DFT results

Within HSE06 hybrid DFT, a vacancy of B in BN (F-43m) (charge -2, spin 1/2, about C3v symmetry, nucleus: N with 3 B at 1.52 Å, with the most spin) is found to have a p-orbital spin population in the atom's PAW sphere of 0.482 electrons. Within transition-state theory on ωB97M-V//PBE0-D3(BJ), the gas-phase reaction Zr(NEtMe)4 + NH3 → Zr(NH2)(NEtMe)3 + HNEtMe (remark: not checked against measurements; the barrier from the reactants' complex may be much higher) is found to have a lg(k′/s⁻¹) at 200 °C and 100 Pa coreactant partial pressure, pseudo-first-order of -0.3, a lg(k′/s⁻¹) at 300 °C and 100 Pa coreactant partial pressure, pseudo-first-order of 0.1 and a lg(k′/s⁻¹) at 400 °C and 100 Pa coreactant partial pressure, pseudo-first-order of 0.4. The band of the As-H stretch of AsH2 bonded to Ge (2 modes per cell) at the reacting site after the step AsH3(g) → AsH2* + H* (at two bonded surface atoms (bare Ge and bare Ge)) on otherwise H-covered Ge(110) (1.4 nm² cell) was studied in r²SCAN+rVV10 (remark: the product may have lower forms), where its ω_harm (intensity-weighted mean) equals 2191 cm^-1, its 0→1 transition wavenumber (Morse oscillator estimate) equals 2114 cm^-1 and its harmonic vibrational frequency upon H-to-D isotopic substitution equals 1560 cm^-1. Within HSE06 on r²SCAN geometries, a Ga atom (bonded to 5 O; 2.66 Å from the defect) at interstitial H (charge +1; as a hydroxyl; nearest metals Zn at 2.4 Å, In at 2.4 Å, Zn at 2.6 Å, Ga at 2.7 Å and Zn at 2.9 Å) in a-InGaZnO (In:Ga:Zn = 2:2:1) (remark: such values missed their lab check; a learned potential made the glass) is found to have a ⁷¹Ga quadrupolar coupling constant C_Q of 18.1 MHz. The complex formed by nitrogen-site phosphorus and nitrogen-site arsenic in wurtzite gallium(III) nitride (charge 0, atom: P with 4 Ga at 2.19 to 2.21 Å, part of the defect) was studied in HSE06 ΔSCF on r²SCAN geometries (remark: such values missed their lab check, which had only other elements), where its P 2p binding energy minus that of phosphorus substituting for gallium in charge state +2 equals -6.31 eV. Within rev-vdW-DF2, the reaction HCN* → CH* + N* on Ru(10-15) is found to have a breaking C-N bond distance at the TS of 2.04 Å, a magnitude of the imaginary frequency at the transition state in the rigid-slab approximation of 373 cm^-1, a Bader charge on the adsorbate in the transition state (net) of -1.12 e and a ZPVE correction to the forward barrier height of -0.05 eV. Within rev-vdW-DF2, the reaction Mo(CH2CHCH2)4(g) + 12 HCOOH(g) → Mo(s) + 24 CO(g) + 22 H2(g) (remark: this method missed its lab check, putting depositions too far uphill) is found to have an electronic reaction energy ΔEr of 29.00 eV, a Gibbs reaction energy at 200 °C, all gases at 1 bar each of 1.53 eV, a Gibbs reaction energy at 300 °C, all gases at 1 bar each of -3.03 eV and a Gibbs reaction energy at 400 °C, all gases at 1 bar each of -7.63 eV. Within r²SCAN+rVV10, N in place of O at the head-to-tail 90° domain wall on (011) in polar orthorhombic (Pca21) HfO2 (a twin that exchanges b and c, by the operation (a,c,b), charge -1, defect at (0.25, 0.75, 0.25) of the non-polar parent's cell, O site 3-fold in one domain and 4-fold in the other, one defect per 74 Å² of wall) (remark: not checked against measurements; the periodic cell distorts the wall's potential step; uncorrected for its images' field, which can attract the wall) is found to have a magnitude of the energy change of the defect from one domain to the other of 0.355 eV. AlMe2Cl adsorbed on α-cristobalite SiO2(101) with 4.9 OCH3 per nm² (non-dissociative adsorption, θ = 0.61 nm⁻²) was studied in r²SCAN+rVV10 (remark: distant slab atoms move, so it may depend on the cell's size; at best metastable, as a reacted form is lower in r2SCAN+rVV10), where its slab deformation energy equals 0.33 eV, its adsorbate preparation energy equals 0.38 eV, its adsorbate-surface interaction energy E_int at the adsorbed geometry equals -1.95 eV and its non-local van der Waals contribution to the adsorption energy equals -0.38 eV. The reaction Si2H6(g) + H* → Si2H5* + H2(g) (exchange with a surface group; the molecule's Si atom gives one of its own H atoms to the leaving group, and takes the surface's) at a surface Si atom on H-passivated Si(111) (1.15 nm² surface cell) was studied in RPBE//r²SCAN+rVV10 (remark: not checked against measurements), where its E(TS) − E(adsorbed reactants) equals 2.08 eV, its TS energy relative to isolated reactants equals 2.20 eV, its activation barrier for the reverse reaction, starting from the adsorbed products equals 2.07 eV and its overall barrier Eb (biggest climb from any state to a downstream state, up to and including desorption) equals 2.20 eV. The etch reaction NiCl2(s) + Hdmae(g) → NiCl(dmae)(g) + HCl(g) (dmae = 2-dimethylaminoethoxide) of NiCl2 (bulk) (R-3m) was studied in RPBE//r²SCAN+rVV10 (remark: only r2SCAN+rVV10 has a lab check's verdict), where its ΔE_overall per atom removed equals 0.90 eV. Within r2SCAN meta-GGA, wurtzite AlN doped with 16.7% Sc on the cation sites ((0001)-oriented film at -2% biaxial strain, single Al40Sc8N48 special quasirandom structure) (remark: not checked against measurements) is found to have a cell parameter a of 3.120 Å and a c-axis length of 5.087 Å. Within PBE0-D3(BJ), the gas-phase reaction Mo(NtBu)2H2 → Mo(NtBu)2H + H is found to have an interatomic distance from molybdenum to the hydrogen atom of the leaving ligand in the reactant of 1.727 Å, a Wiberg-Mayer bond order to the leaving group (total) of 0.77, a relaxed force constant of the breaking bond of 193 N/m, a Bader fragment charge of the leaving ligand before dissociation of -0.40 e and a vertical bond dissociation energy, electronic energy only of 310 kJ/mol. Within RPBE, H_i at the Σ3 (111)[1-10] STGB in CsCl-type RhAl (areal solute density 1/0.61 nm⁻²) (remark: not checked against measurements; the fracture surfaces are metastable) is found to have a free-surface minus interface segregation energy per solute atom (Rice-Wang, negative = embrittling), with the most stable site on either fracture surface of -1.12 eV. An O atom (bonded to 2 In and 2 Zn; 3.19 Å from the defect) at interstitial H (charge -1; as a hydroxyl; nearest metals In at 2.4 Å, Zn at 2.5 Å, Zn at 2.6 Å, Zn at 2.8 Å and Zn at 2.9 Å) in amorphous In-Zn oxide (In:Zn = 1:3) was studied in LAK on r²SCAN geometries (remark: such values missed their lab check; a learned potential made the glass; it may ionize in a larger cell; metals trap two of the electrons, and in HSE06 such forms are almost never as stable as charge +1; includes a lasting rearrangement of the glass), where its electric quadrupole coupling constant C_Q of the O-17 nucleus equals 1.73 MHz. A surface Y atom (bonded to 6 O; 1.6 Å below the surface's top heavy atom; one of 13 alike) of Y2O3(111) (bixbyite, hydroxylated, bridging OH: 3.1 nm⁻²) was studied in PBEsol ΔSCF on r²SCAN+rVV10 geometries (remark: its lab check passed, but had no case like this; its calibration, in a metal, may not carry over; less sure for a transition metal in a compound), where its Y 3d5/2 photoelectron peak position on a vacuum-referenced binding-energy scale calibrated with one experimental line equals 160.22 eV.